Calculated properties

Task: estimate the PBEsol (partly with r2SCAN force constants) + T-matrix and Boltzmann transport result for H_i in zinc-blende Ge0.5Si0.5 (F-43m) (ordered model, charge +1, no free-carrier scattering) (remark: the same calculation in r2SCAN missed its lab check on dopants that give free carriers; the real, disordered material conducts heat much less well; rough, as an atom is too loosely held to be harmonic).
Answer: threshold defect concentration (lowering the lattice thermal conductivity at 300 K by 10%) 6.8e+18 cm⁻³ and threshold defect concentration (lowering the lattice thermal conductivity at 300 K by 50%) 2.2e+20 cm⁻³

Task: estimate the HSE06 (partly with r2SCAN force constants) + T-matrix and Boltzmann transport result for Ni_i in zinc-blende boron nitride (charge +2, 2 unpaired electrons, no free-carrier scattering) (remark: the same calculation in r2SCAN missed its lab check on dopants that give free carriers; the defect's scattering is probably a little low; leaves out scattering by the defect's spin or reorientation).
Answer: threshold defect concentration (lowering the lattice thermal conductivity at 300 K by 10%) 1.8e+18 cm⁻³ and threshold defect concentration (lowering the lattice thermal conductivity at 300 K by 50%) 3e+19 cm⁻³

Q: What does r2SCAN + T-matrix and Boltzmann transport give for Li_i in aluminum nitride (charge +1, no free-carrier scattering, averaged over directions) (remark: this method missed its lab check on dopants that give free carriers; the defect's scattering is probably a little low)?
A: The threshold defect concentration (lowering the lattice thermal conductivity at 300 K by 10%) is 2e+19 cm⁻³ and the threshold defect concentration (lowering the lattice thermal conductivity at 300 K by 50%) is 3.6e+20 cm⁻³.

Q: What does r2SCAN + T-matrix and Boltzmann transport give for B_Mg in magnesium oxide (neutral, 1 unpaired electron, B relaxed off the site) (remark: this method missed its lab check; leaves out scattering by the defect's spin or reorientation)?
A: The threshold defect concentration (lowering the lattice thermal conductivity at 300 K by 10%) is 2.8e+19 cm⁻³ and the threshold defect concentration (lowering the lattice thermal conductivity at 300 K by 50%) is 4.7e+20 cm⁻³.

Q: What does PBEsol (partly with r2SCAN force constants) + T-matrix and Boltzmann transport give for Sn on C's site in 4H-SiC (P63mc) (4H polytype, hexagonal (h) C site, neutral, averaged over directions) (remark: the same calculation in r2SCAN missed its lab check; from a small supercell, whose images affect the defect strongly)?
A: The threshold defect concentration (lowering the lattice thermal conductivity at 300 K by 10%) is 1e+18 cm⁻³ and the threshold defect concentration (lowering the lattice thermal conductivity at 300 K by 50%) is 3.2e+19 cm⁻³.

Task: estimate the PBEsol (partly with r2SCAN force constants) + T-matrix and Boltzmann transport result for Ca on Ga's site in zinc-blende GaAs (F-43m) (charge -1, no free-carrier scattering) (remark: the same calculation in r2SCAN missed its lab check on dopants that give free carriers; the defect's scattering is probably a little low; from a small supercell, whose images affect the defect strongly).
Answer: threshold defect concentration (lowering the lattice thermal conductivity at 300 K by 10%) 3.3e+18 cm⁻³ and threshold defect concentration (lowering the lattice thermal conductivity at 300 K by 50%) 8.4e+19 cm⁻³

Task: estimate the HSE06 (partly with r2SCAN force constants) + T-matrix and Boltzmann transport result for In_C in carbon (Fd-3m) (charge -1, no free-carrier scattering) (remark: the same calculation in r2SCAN missed its lab check on dopants that give free carriers; from a small supercell, whose images affect the defect strongly).
Answer: threshold defect concentration (lowering the lattice thermal conductivity at 300 K by 10%) 1.1e+18 cm⁻³ and threshold defect concentration (lowering the lattice thermal conductivity at 300 K by 50%) 1.7e+19 cm⁻³

Task: estimate the r2SCAN + T-matrix and Boltzmann transport result for Cl_O in monoclinic gallium(III) oxide (threefold (two octahedral Ga neighbors) O site, charge +1, no free-carrier scattering, averaged over directions) (remark: this method missed its lab check on dopants that give free carriers; the defect's scattering is probably a little low).
Answer: threshold defect concentration (lowering the lattice thermal conductivity at 300 K by 10%) 9.1e+19 cm⁻³

Q: What does PBEsol (partly with r2SCAN force constants) + T-matrix and Boltzmann transport give for Ru_B in cubic boron arsenide (charge +1, no free-carrier scattering) (remark: the same calculation in r2SCAN missed its lab check on dopants that give free carriers; from a small supercell, whose images affect the defect strongly)?
A: The threshold defect concentration (lowering the lattice thermal conductivity at 300 K by 10%) is 6.6e+17 cm⁻³ and the threshold defect concentration (lowering the lattice thermal conductivity at 300 K by 50%) is 7.3e+18 cm⁻³.

Q: What does r2SCAN + T-matrix and Boltzmann transport give for Fe_i in bixbyite indium(III) oxide (charge +3, 5 unpaired electrons, no free-carrier scattering) (remark: this method missed its lab check on dopants that give free carriers; the defect's scattering is probably a little low; leaves out scattering by the defect's spin or reorientation)?
A: The threshold defect concentration (lowering the lattice thermal conductivity at 300 K by 10%) is 5.3e+18 cm⁻³ and the threshold defect concentration (lowering the lattice thermal conductivity at 300 K by 50%) is 9.8e+19 cm⁻³.

Task: estimate the PBEsol (partly with r2SCAN force constants) + T-matrix and Boltzmann transport result for Si_P in indium phosphide (charge -1, no free-carrier scattering) (remark: the same calculation in r2SCAN missed its lab check on dopants that give free carriers; the defect's scattering is probably a little low; the change in the bonds probably reaches beyond the atoms calculated).
Answer: threshold defect concentration (lowering the lattice thermal conductivity at 300 K by 10%) 2.8e+19 cm⁻³ and threshold defect concentration (lowering the lattice thermal conductivity at 300 K by 50%) 4.9e+20 cm⁻³

Q: What does HSE06 (partly with r2SCAN force constants) + T-matrix and Boltzmann transport give for Cu_i in α-aluminum oxide (R-3c) (charge +1, no free-carrier scattering, averaged over directions) (remark: the same calculation in r2SCAN missed its lab check on dopants that give free carriers; the defect's scattering is probably a little low)?
A: The threshold defect concentration (lowering the lattice thermal conductivity at 300 K by 10%) is 2.9e+19 cm⁻³ and the threshold defect concentration (lowering the lattice thermal conductivity at 300 K by 50%) is 4.5e+20 cm⁻³.

Q: What does PBEsol (partly with r2SCAN force constants) + T-matrix and Boltzmann transport give for O on N's site in β-Si3N4 (P63/m) (2c (on the threefold axis) N site, charge +1, no free-carrier scattering, averaged over directions) (remark: the same calculation in r2SCAN missed its lab check on dopants that give free carriers; the defect's scattering is probably a little low; this method makes the pure crystal's conductivity far too high; a defect's relative effect may be much too large)?
A: The threshold defect concentration (lowering the lattice thermal conductivity at 300 K by 10%) is 1.3e+20 cm⁻³.

Task: estimate the PBEsol (partly with r2SCAN force constants) + T-matrix and Boltzmann transport result for a vanadium atom occupying a tin lattice site in rutile tin dioxide (P42/mnm) (charge +1, no free-carrier scattering, averaged over directions) (remark: the same calculation in r2SCAN missed its lab check on dopants that give free carriers; the defect's scattering is probably a little low; the change in the bonds probably reaches beyond the atoms calculated).
Answer: threshold defect concentration (lowering the lattice thermal conductivity at 300 K by 10%) 3.2e+19 cm⁻³ and threshold defect concentration (lowering the lattice thermal conductivity at 300 K by 50%) 4.8e+20 cm⁻³

Q: What does r2SCAN + T-matrix and Boltzmann transport give for B_Ga in gallium phosphide (neutral) (remark: this method missed its lab check)?
A: The threshold defect concentration (lowering the lattice thermal conductivity at 300 K by 10%) is 1.2e+19 cm⁻³ and the threshold defect concentration (lowering the lattice thermal conductivity at 300 K by 50%) is 1.6e+20 cm⁻³.

Task: estimate the PBEsol (partly with r2SCAN force constants) + T-matrix and Boltzmann transport result for Ti on Zn's site in wurtzite ZnO (P63mc) (charge +2, no free-carrier scattering, averaged over directions) (remark: the same calculation in r2SCAN missed its lab check on dopants that give free carriers; the defect's scattering is probably a little low).
Answer: threshold defect concentration (lowering the lattice thermal conductivity at 300 K by 10%) 3.3e+19 cm⁻³ and threshold defect concentration (lowering the lattice thermal conductivity at 300 K by 50%) 4.8e+20 cm⁻³